## V$_2$Ti$_3$C$_5$ (space group C2/m, monoclinic)
r2SCAN+rVV10 results
volume: 10 Å³ per atom

## Gd$_2$RbCsSe$_4$ (space group P2/m, monoclinic)
HISS results
volume: 32 Å³ per atom

## Al$_6$NbTi (space group C2/m, monoclinic)
r2SCAN meta-GGA results
volume: 16 Å³ per atom

## Cu$_4$Pt$_2$TaTi (space group Pmm2, orthorhombic)
r2SCAN meta-GGA results
volume: 14 Å³ per atom

## GaBa$_2$AsP (space group Pmmn, orthorhombic)
DFT (PBEsol) results
volume: 30 Å³ per atom

## Ti2NbP (space group Cmcm)
N12 results
volume: 15 Å³ per atom

## ZnMgS$_2$ (space group Cm, monoclinic)
HSE06 hybrid DFT results
volume: 21 Å³ per atom

## Pb$_{11}$SnCu$_2$Ni$_6$ (space group Pm, monoclinic)
HISS results
volume: 21 Å³ per atom

## Ga$_3$PdAgRhY$_3$ (space group P$\bar{6}$, hexagonal)
DFT (PBEsol) results
volume: 19 Å³ per atom

## Sn$_3$Pd$_2$Mg$_8$ (space group Cmmm, orthorhombic)
PET-OMat-S (machine-learned potential) results
volume: 23 Å³ per atom

## Pd$_4$Ba$_8$Te$_3$S (space group C2/m, monoclinic)
PET-OMAD-S+D3(BJ) (machine-learned potential) results
volume: 35 Å³ per atom

## In$_3$Te$_2$S$_2$ (space group P$\bar{1}$, triclinic)
PET-OMat-S (machine-learned potential) results
volume: 28 Å³ per atom

## Ir3InAl2 (space group P4/mmm)
r2SCAN meta-GGA results
volume: 15 Å³ per atom

## NaCdPS4 (space group I-4)
DFT (PBEsol) results
volume: 26 Å³ per atom

## ZnBeS$_2$ (space group Pmn2$_1$, orthorhombic)
PET-OMat-S (machine-learned potential) results
volume: 17 Å³ per atom

## Ir$_3$Rh (space group Fmmm, orthorhombic)
HSE06 hybrid DFT results
volume: 14 Å³ per atom